free-standing (100) slab of nonpolar orthorhombic (Pbcn) ZrO2 with 5 cation layers, indexed on a 5.0 × 5.6 × 5.2 Å cell, bare | r2SCAN+rVV10 (remark: not checked against measurements; the Pbcn crystal isn't quite a minimum; it may have no barrier to the lower form; only metastable) | energy above the lowest structure found for this film: 198 meV per cation